When Co5Ir (No. 123) (-1% isotropic strain within the (001) plane) is calculated with DFT-PBEsol, the lattice constant a is 2.524 Å, the lattice constant c is 10.37 Å, the density is 12.25 g/cm³, the mean distance to the nearest neighbour is 2.454 Å, the shortest distance from Ir to its first shell of neighbours is 2.524 Å and the longest distance from Ir to its first shell of neighbours is 2.574 Å.
When NdNi10Ga3 (No. 42) is calculated with DFT-PBE, the lattice constant a is 11.27 Å, the lattice constant b is 11.35 Å and the lattice constant c is 11.50 Å.